DFT results

Compound & Symmetry & Functional & Remark & Result \\
\hline
Cd$_5$Mg$_3$Se$_6$Te$_2$ & R3m, #160 & optPBE-vdW & doubtful: it includes the strain energy of another functional's geometry & ΔH$_f$ -0.8 eV per atom \\
Ca2RuBiO6 & C2/m & PET-OMat-S (machine-learned potential) & - & Voigt–Reuss–Hill shear modulus 41.62 GPa; E$_{Hill}$ 112.8 GPa; Poisson's ratio (Voigt–Reuss–Hill average) 0.355; aggregate compressional wave velocity V$_P$ 5.621 km/s; transverse sound velocity v$_t$ of the polycrystalline aggregate 2.667 km/s; elastic-constant Debye temperature T$_D$ 372.4 K \\